Computed values

With DFT (r2SCAN), we obtain for an In atom (with a share of the trapped electrons; neighbours O at 2.15, 2.21, 2.24, 2.27 and 2.42 Å; nearest metal In at 3.20 Å; 1.81 Å from the defect) at an O vacancy (charge 0; the missing O was bonded to 3 In; nearest metals In at 1.8 Å, In at 1.8 Å, In at 3.0 Å, In at 3.2 Å and In at 3.5 Å) in amorphous In-Ga-Zn oxide (In:Ga:Zn = 10:1:1) (remark: not checked against measurements; a learned potential made the glass; with the core hole its sign may differ) an initial-state contribution to the In 1s binding energy shift from the average over In atoms in the defect-free film of 0.39 eV and an In 1s binding energy shift without final-state effects, relative to the same atom in the absence of the defect of 0.44 eV. With transition-state theory on HSE06-D3(BJ)//r²SCAN+rVV10, we obtain for the reaction Ru(EtCp)2 → C14H17Ru* + H* (by C-H scission, and then H2O leaves to the gas; Ru(EtCp)2 = bis(ethylcyclopentadienyl)ruthenium) at a full inhibitor layer of (dimethylamino)trimethylsilane (bound by SiMe3(NMe2) + H* → SiC3H9* + C2H7N; 2.8 per nm²) on Cu2O(100) with 5.6 bridging OH per nm² (a model of copper's native oxide) (1.43 nm² cell, gas at 10 Pa) (remark: not checked against measurements; a surface atom is drawn up, over an unknown barrier; with estimated vibrations) an Arrhenius-form activation energy for release of the gaseous product from the surface at 250 °C of 1.31 eV and a log10(k$_{des}$/s⁻¹) of the gaseous product at 250 °C of 3.8. With r²SCAN+rVV10, we obtain for an F atom (bonded to B; accepting an H bond from O; one of 2 alike) of intact adsorbed BF3 on am-HfO$_2$ with a surface OH concentration of 6.7 per nm² (coverage 0.84 per nm²) (remark: one small patch, and a learned potential made the glass; a bond of the surface opens) a d(F–B) of 1.38 Å, an acceptor···H separation in the H bond accepted from O–H of 2.13 Å and a height relative to the topmost heavy atom of the surface before adsorption of 0.4 Å. With PBE0-D3(BJ), we obtain for gaseous [La(iPr)3]2 a dipole moment of 0.60 D, a HOMO level of -5.11 eV, a calculated HOMO-LUMO separation of 4.73 eV, a zero point energy of 1435.1 kJ mol⁻¹, a molar entropy under standard conditions of pressure, 298 K of 865 J/(mol K) and an ω of the strongest IR band (harmonic) of 2986 cm⁻¹. With r²SCAN+rVV10, we obtain for a surface O atom (bonded to Si, and to Hf of the adsorbate; 0.4 Å below the adsorbate-free surface's top heavy atom) beside the adsorbed product of the step O-Hf(NEtMe)3* + glycol → O-Hf(NEtMe)2(OCH2CH2OH)* + HNEtMe (earlier: Hf(NEtMe)4 binds at O-H and loses NEtMe as HNEtMe) on OH-terminated α-cristobalite SiO$_2$(101) bearing 4.9 single Si–OH groups per square nanometer (coverage 0.61 per nm²) (remark: the product may have lower forms) a d(O–Si) of 1.59 Å and a length of the O-Hf bond to the adsorbed species of 2.00 Å. Calculations on the perovskite modification of SrHfO$_3$ ((001) film at +3% biaxial strain, space group Pnma, pseudocubic axes a ≤ b, single domain at 0 K and fixed strain) with r²SCAN+rVV10 with PBEsol's Born charges and ε∞ (remark: not checked against measurements) yield an out-of-plane ε$_r$ between E = −1 and +1 MV/cm of 25.3, a P$_{ind}$ normal to the film (E = 1 MV/cm) of 2.16 μC cm⁻² and an out-of-plane energy storage density at 1 MV/cm of 1.07 J/cm³. With ωB97M(2)//PBE0-D3(BJ), we obtain for the gas-phase reaction TeHMe → Te + CH4 (remark: not checked against measurements; the products need a change of spin) an enthalpy of activation at 298 K (one step) of 168.1 kJ mol⁻¹. With DFT (r2SCAN), we obtain for an O atom (neighbours Ga at 1.87 Å (which has 3 O), Ga at 1.88 Å (5 O), Ga at 1.94 Å (5 O); 3.18 Å from the defect) at an O vacancy (charge +1; the missing O was bonded to 1 In and 3 Ga; nearest metals Ga at 1.9 Å, Ga at 2.2 Å, Ga at 2.3 Å, In at 2.5 Å and Ga at 3.4 Å) in amorphous In-Ga oxide (In:Ga = 1:5) (remark: not checked against measurements; a learned potential made the glass; this form is never the stable one in HSE06) a ¹⁷O isotropic hyperfine coupling constant of -78.6 MHz, a principal ¹⁷O HFCC (smallest in magnitude) of -70.4 MHz, a principal ¹⁷O HFCC (middle in magnitude) of -70.8 MHz and a ¹⁷O hyperfine principal value (largest in magnitude) of -94.5 MHz.